DFT results

clean hexagonal La2O3(0001), F atom (bonded to 3 La of the surface; F-surface La 2.38 to 2.55 Å) of reacted NF3 (split into NO (with O from the slab, on La and O) and 3 × F (on La)), surface coverage 0.83 nm⁻² by HSE06 ΔSCF on r²SCAN+rVV10 geometries (remark: not checked against measurements; other products may be lower; a little less sure, as it converged slowly) → ΔBE(F 1s) vs. F bonded to N in NF3(g) -5.73 eV
hexagonal GaN, Mg incorporated on the Ga sublattice complexed with the F interstitial, charge 0, atom: F with 1 N at 1.51 Å and 1 Mg at 1.86 Å, part of the defect by PBEsol ΔSCF on r²SCAN geometries (remark: such values missed their lab check, which had only other elements) → F 1s binding energy minus that of fluorine substituting for nitrogen in charge state +2 -0.60 eV